Calculated properties

| formula | symmetry | method | silver 4d occupation number per atom | band center ε_4d − E_F of occupied Ag states [eV] | chlorine 3p occupation number per atom | band center ε_3p − E_F of occupied Cl states [eV] | fluorine 2p occupation number per atom | band center ε_2p − E_F of occupied F states [eV] |
|---|---|---|---|---|---|---|---|---|
| Ag3Cl3F | Cmcm | r²SCAN+rVV10 | 9.7 | -2.52 | 5.5 | -3.32 | 5.7 | -3.45 |